First-principles data

TiAgZn [P-6m2] by PBEsol -> volume per atom 15.5 Å^3/atom
AlYCd [P63/mmc] by MACE-MPA-0 (machine-learned potential) -> E_f -0.39 eV atom⁻¹
CsRbAgSb [Ama2], -1.5% biaxial strain in the (001) plane by PBEsol -> strain-induced change in total energy 2.039 meV per atom, average in-plane stress (tensile positive) -0.577 GPa
Zn3Cd3Te5Se [Cm] by rVV10 -> mh* (harmonic average over directions) 0.522 mₑ, Voigt–Reuss–Hill shear modulus 13.29 GPa, modulus of elasticity (Hill average) 35.19 GPa, VRH Poisson's ratio 0.324
In2TeN [P4/mmm] by PBEsol -> mean density of states in a window of roughly ±0.4 eV centred on EF 0.285 states/eV per atom, Voigt–Reuss–Hill shear modulus 35.78 GPa, modulus of elasticity (Hill average) 91.43 GPa, maximum zone-centre vibrational frequency of the computational cell 216.6 cm^-1, VRH Poisson's ratio 0.278, aggregate compressional wave velocity VP 4.065 km/s
PbZnSe2 [I-42d] by PBEsol -> volume per atom 25.6 Å^3/atom
Ta2BaAs2O11 [R-3m] by evGW@r²SCAN -> calculated Eg (direct) 5.673 eV
BiCuRb2 [Cmcm] by PBEsol (remark: without LO-TO splitting) -> highest phonon wavenumber at q = 0 (without LO–TO splitting) 219 cm^-1
In2Ag2SeSTe2 [P1] by mTASK -> calculated E_gap 1.18 eV
MnLi5 [Cmmm] by HSEsol (remark: not the ground state; doubtful: it relaxed to a cell whose proportions differ from the given one's by over 8%) -> calculated E_gap 0.00 eV
NaInRuH6 [P312] by PBEsol -> static dielectric constant ε0 14.3
Pt2ZrHfS8 [C2/m] by HSE06+D3(BJ) -> mh* (harmonic average over directions) 0.728 mₑ, Voigt–Reuss–Hill shear modulus 40.52 GPa, modulus of elasticity (Hill average) 97.55 GPa, maximum zone-centre vibrational frequency of the computational cell 375.6 cm^-1, mixing energy relative to HfPtS4 and ZrPtS4 in the P-3m1 structure 0.252 meV per atom, VRH Poisson's ratio 0.204